Simulation summary

[r2SCAN+rVV10] BaCaBi (I4/mmm): density ρ = 5.76 g/cm³, cohesive energy Ec = 3.19 eV/atom, DOS(EF) = 0.302 per eV per atom
[r²SCAN] LiTmMo₂O₈ (P2/c), no spin: density ρ = 5.81 g/cm³
[r2SCAN+rVV10] ZnMo2Re2S8 (Imm2): density ρ = 6.57 g/cm³, E_hull (compound itself excluded from the hull) = -6 meV/atom, cohesive energy Ec = 5.03 eV/atom
[r²SCAN] MnFe₂Co₃ (P4/mmm): density ρ = 8.25 g/cm³, E_hull (compound itself excluded from the hull) = 2 meV/atom, cohesive energy Ec = 4.68 eV/atom, DOS(EF) = 0.15 per eV per atom
[r2SCAN+rVV10] chalcopyrite ZnGeSb2 (I-42d): density ρ = 5.65 g/cm³, E_hull (compound itself excluded from the hull) = 15 meV/atom, cohesive energy Ec = 2.86 eV/atom
[r²SCAN] LiPr₂Ir₂ (Immm): density ρ = 10.38 g/cm³, E_hull (compound itself excluded from the hull) = -15 meV/atom, DOS(EF) = 0.52 per eV per atom
[r²SCAN] HoTaN₂ (P6₃/mmc): density ρ = 13.03 g/cm³, E_hull (compound itself excluded from the hull) = -2 meV/atom, DOS(EF) = 0.02 per eV per atom
[r²SCAN] La₃Ta₂P₂N₄ (I4/mmm): density ρ = 7.80 g/cm³, E_hull (compound itself excluded from the hull) = 50 meV/atom, cohesive energy Ec = 6.43 eV/atom, DOS(EF) = 0.15 per eV per atom
[r²SCAN] BeSnP2 (I-42d): density ρ = 3.96 g/cm³, E_hull (compound itself excluded from the hull) = 4 meV/atom, cohesive energy Ec = 3.75 eV/atom
[r²SCAN] HePd₂₈Au₂₀ (P4/mmm), no spin: density ρ = 14.82 g/cm³, cohesive energy Ec = 3.75 eV/atom, DOS(EF) = 0.857 per eV per atom
[r²SCAN] Ti₄Zn₃Ga (Pmmm): density ρ = 6.15 g/cm³, E_hull (compound itself excluded from the hull) = 8 meV/atom, cohesive energy Ec = 3.59 eV/atom, DOS(EF) = 0.45 per eV per atom
[r2SCAN+rVV10] Ag₂₄PtP₇Te₃₂ (P1): density ρ = 6.41 g/cm³, E_hull (compound itself excluded from the hull) = 118 meV/atom, cohesive energy Ec = 2.89 eV/atom, DOS(EF) = 0.21 per eV per atom
[r²SCAN] Mg₃Zr₅C (P6₃/mcm): density ρ = 4.85 g/cm³, cohesive energy Ec = 4.67 eV/atom, DOS(EF) = 0.636 per eV per atom
[r²SCAN] CdInSbTe (R3m): density ρ = 5.61 g/cm³, E_hull (compound itself excluded from the hull) = 18 meV/atom, cohesive energy Ec = 2.46 eV/atom
[r²SCAN] Rb₄HgP₂ (R3̄m): density ρ = 3.57 g/cm³, E_hull (compound itself excluded from the hull) = -73 meV/atom, cohesive energy Ec = 1.93 eV/atom
[r²SCAN] NaAgBi (P6̄m2): density ρ = 7.47 g/cm³, cohesive energy Ec = 2.29 eV/atom, DOS(EF) = 0.19 per eV per atom